First-principles data

zinc-blende GeC (#216) | PET-OMAD-S (machine-learned potential) | compression modulus 177 GPa
Pb₂PdLa (#123) | DFT-PBEsol | compression modulus 73 GPa